DFT-r2SCAN run on amorphous InGaZnO4, O atom (bonded to 1 In and 2 Ga; 3.37 Å from the defect) at interstitial H (charge -1; as a hydroxyl; nearest metals Zn at 2.2 Å, Ga at 2.2 Å, Ga at 2.6 Å, Zn at 2.8 Å and In at 3.1 Å) (remark: such values missed their lab check; a learned potential made the glass; metals trap two of the electrons, and in HSE06 such forms are almost never as stable as charge +1; includes a lasting rearrangement of the glass) finished: C_Q (e²qQ/h) of ¹⁷O = 4.81 MHz, asymmetry parameter η of the electric field gradient tensor = 0.59